PET-OMat-S (machine-learned potential) run on AuRb3Cl2 [I4/mmm, No. 139] finished: bulk elastic modulus = 11 GPa
r2SCAN run on zinc-blende GaAs [F-43m] finished: Poisson's ratio (Hill) = 0.231, calculated Vickers hardness (empirical relation) = 7.196 GPa, polycrystalline longitudinal sound velocity = 5.078 km s⁻¹, speed of sound (shear waves, polycrystal) = 3.005 km s⁻¹, Debye characteristic temperature from elastic data = 349.7 K [lab value: Poisson's ratio 0.29 (sphalerite), microindentation hardness 7.5 GPa, longitudinal speed of sound 5150 m/s, transverse speed of sound 3.35 km/s (300 K), Debye temperature 344 K (cubic)]